{"formula": "BiUTe", "sg": "P4/nmm", "xc": "r²SCAN+rVV10", "optical reflectivity R at 450 nm [%]": 37, "optical reflectivity R at 550 nm [%]": 33, "optical reflectivity R at 633 nm [%]": 33, "optical reflectivity R at 650 nm [%]": 35}
{"formula": "Sr2YScS4", "sg": "P2/m", "xc": "r2SCAN meta-GGA", "optical reflectivity R at 450 nm [%]": 6, "optical reflectivity R at 550 nm [%]": 9, "optical reflectivity R at 633 nm [%]": 32, "optical reflectivity R at 650 nm [%]": 36}
{"formula": "Mg3Au2Sn", "sg": "P4/mmm", "xc": "r2SCAN meta-GGA", "optical reflectivity R at 450 nm [%]": 81, "optical reflectivity R at 550 nm [%]": 81, "optical reflectivity R at 633 nm [%]": 86, "optical reflectivity R at 650 nm [%]": 87}
{"formula": "MnNiCuGa", "sg": "F-43m", "xc": "r2SCAN meta-GGA", "optical reflectivity R at 450 nm [%]": 42, "optical reflectivity R at 550 nm [%]": 42, "optical reflectivity R at 633 nm [%]": 48, "optical reflectivity R at 650 nm [%]": 51}
{"formula": "MnNi3Zn4", "sg": "Immm", "xc": "r2SCAN meta-GGA", "optical reflectivity R at 450 nm [%]": 50, "optical reflectivity R at 550 nm [%]": 57, "optical reflectivity R at 633 nm [%]": 65, "optical reflectivity R at 650 nm [%]": 65}
{"formula": "Sc3In3TiSe8", "sg": "R-3m", "xc": "r²SCAN+rVV10", "optical reflectivity R at 450 nm [%]": 36, "optical reflectivity R at 550 nm [%]": 33, "optical reflectivity R at 633 nm [%]": 32, "optical reflectivity R at 650 nm [%]": 33}
{"formula": "MgZr2Pd9", "sg": "P4/mmm", "xc": "r2SCAN meta-GGA", "optical reflectivity R at 450 nm [%]": 61, "optical reflectivity R at 550 nm [%]": 63, "optical reflectivity R at 633 nm [%]": 60, "optical reflectivity R at 650 nm [%]": 59}
{"formula": "MgAu8Zn2", "sg": "C2/m", "xc": "r2SCAN meta-GGA", "optical reflectivity R at 450 nm [%]": 59, "optical reflectivity R at 550 nm [%]": 70, "optical reflectivity R at 633 nm [%]": 78, "optical reflectivity R at 650 nm [%]": 80}
{"formula": "Ta12Cr", "sg": "R-3m", "xc": "r2SCAN meta-GGA", "optical reflectivity R at 450 nm [%]": 56, "optical reflectivity R at 550 nm [%]": 60, "optical reflectivity R at 633 nm [%]": 63, "optical reflectivity R at 650 nm [%]": 63}
{"formula": "Sc2Mg3Cu2", "sg": "Cmmm", "xc": "r2SCAN meta-GGA", "optical reflectivity R at 450 nm [%]": 59, "optical reflectivity R at 550 nm [%]": 69, "optical reflectivity R at 633 nm [%]": 75, "optical reflectivity R at 650 nm [%]": 76}
{"formula": "In2Ga2Sn", "sg": "C2/m", "xc": "r2SCAN meta-GGA", "optical reflectivity R at 450 nm [%]": 82, "optical reflectivity R at 550 nm [%]": 81, "optical reflectivity R at 633 nm [%]": 81, "optical reflectivity R at 650 nm [%]": 80}
{"formula": "CaPd2Al", "sg": "R-3m", "xc": "r2SCAN meta-GGA", "optical reflectivity R at 450 nm [%]": 51, "optical reflectivity R at 550 nm [%]": 49, "optical reflectivity R at 633 nm [%]": 63, "optical reflectivity R at 650 nm [%]": 64}
{"formula": "Ca2AgIn", "sg": "Fm-3m", "xc": "r2SCAN meta-GGA", "optical reflectivity R at 450 nm [%]": 52, "optical reflectivity R at 550 nm [%]": 33, "optical reflectivity R at 633 nm [%]": 41, "optical reflectivity R at 650 nm [%]": 48}
{"formula": "Ag2AuZn", "sg": "I4/mmm", "xc": "r2SCAN meta-GGA", "optical reflectivity R at 450 nm [%]": 71, "optical reflectivity R at 550 nm [%]": 89, "optical reflectivity R at 633 nm [%]": 92, "optical reflectivity R at 650 nm [%]": 93}
{"formula": "LaCu2Zn2", "sg": "I4/mmm", "xc": "r2SCAN meta-GGA", "optical reflectivity R at 450 nm [%]": 58, "optical reflectivity R at 550 nm [%]": 58, "optical reflectivity R at 633 nm [%]": 69, "optical reflectivity R at 650 nm [%]": 71}
{"formula": "Ag2AuGa8", "sg": "C2/m", "xc": "r2SCAN meta-GGA", "optical reflectivity R at 450 nm [%]": 75, "optical reflectivity R at 550 nm [%]": 78, "optical reflectivity R at 633 nm [%]": 77, "optical reflectivity R at 650 nm [%]": 77}